First-principles data

## In4GaAlAs6 (P3m1, no. 156)
DFT-PBE results
computed HOMO-LUMO energy gap ΔEHL: 0.018 eV

## (010) HfTa3 surface (Cmmm, no. 65), d_slab = 9.5 Å
DFT-PBEsol results
WF: 4.51 eV

## Bi4AsTe4Cl (C2/m, no. 12), 2D sheet, 1-layer
PBE+D3(BJ) results
remark: doubtful: the gap is so narrow that the bands may be inverted
harmonic average of the effective mass of holes over crystal directions: 0.254 m_0

## tantalum pentoxide (Ta2O5) (Cmmm, no. 65), (010)-oriented surface, d_slab = 13.0 Å
PW91 results
electron affinity χ: 4.54 eV
lab value: Ta2O5 (phase not stated): electron affinity = 3.3 eV

## MoP (P-6m2), (11-20) surface, 4.8 Å film
DFT-PBE results
WF: 4.68 eV

## GeSi5N8 (Pm), neutral N vacancy (site 8 of 8), 28-atom cell
DFT-HSE06 results
computed HOMO-LUMO energy gap ΔEHL: 0.000 eV

## TiSn2S6 (P-3m1, no. 164), substitutional vanadium impurity at the Ti site, 1 of 4 replaced
vdW-DF2 results
remark: doubtful: it includes the strain energy of another functional's geometry
energy of substitution: 1.90 eV

## CoCuSi2 (Pmn21), (010) surface, 10.4 Å film
DFT-PBEsol results
remark: doubtful: it includes the strain energy of another functional's geometry
surface energy per unit area: 2.03 J/m2

## romarchite (tin monoxide), neutral Sn vacancy (V_Sn), in the oxygen-rich limit, using a cell of 32 atoms
PBE+D3 results
defect formation enthalpy ΔHf: -0.07 eV

## (101) TiMo5 surface (P4/mmm, no. 123), d_slab = 9.0 Å
DFT-PBE results
surface energy per unit area: 3.01 J/m2

## CdO (P42/mnm), (001) surface, 7.2 Å film
DFT-r2SCAN results
electron affinity χ: 5.03 eV

## InAlN2 (Cm)
DFT-PBEsol results
volumetric mass density: 5.502 g cm⁻³
average distance from each atom to its closest neighbor: 1.973 angstrom
lattice parameter a: 12.19 angstrom
unit-cell edge length b: 3.302 angstrom
unit cell dimension c: 7.910 angstrom
lattice angle β of the conventional cell: 105.0 °